Calculated properties

Within HISS, Sr6AsN (space group C2/m) (-3% uniaxial strain along [100]) (remark: without LO-TO splitting) is found to have a highest optical phonon frequency at Γ of 292 1/cm.

K2Li2PtO4 (space group C2/m) (+0.5% uniaxial strain along [001]) was studied in MACE-MPA-0 (machine-learned potential) (remark: without LO-TO splitting), where its highest optical phonon frequency at Γ equals 643 1/cm.

CdAlSiN3 (space group P21) was studied in HSEsol (remark: without LO-TO splitting), where its highest optical phonon frequency at Γ equals 929 1/cm.

Within vdW-DF3-opt1, IrPt2Al2 (space group P-3m1) (remark: without LO-TO splitting) is found to have a highest optical phonon frequency at Γ of 357 1/cm.